First-principles data

PET-OMat-S (machine-learned potential) gives Ti<sub>3</sub>Ag<sub>4</sub> (space group I4/mmm) a shear modulus (Hill average) of 35.66 GPa, a Young's modulus (Hill average) of 96.45 GPa, an elastic constant C11 of 124.8 GPa, an elastic constant C12 of 115.4 GPa, an elastic constant C13 of 86.46 GPa and an elastic constant C33 of 155.1 GPa.
MACE-MPA-0 (machine-learned potential) gives Ti<sub>5</sub>Ga (space group Cmmm) a shear modulus (Hill average) of 31.56 GPa, a Young's modulus (Hill average) of 86.64 GPa, a Poisson's ratio (Hill average) of 0.372, a longitudinal speed of sound in a polycrystal of 5.504 km/s, a transverse speed of sound in a polycrystal of 2.482 km/s and an elastic Debye temperature of 326.1 K.